We ran PBE+D3(BJ) on Sn$_{2}$PtS$_{5}$Se (space group Cm) (biaxial ε$_{∥}$ = +1%, (100) plane) and found that its hole mass (harmonic mean over directions) is 0.495 m_e, its energy relative to the unstrained cell is 1.132 meV/atom and its mean in-plane stress, positive in tension is 0.900 GPa.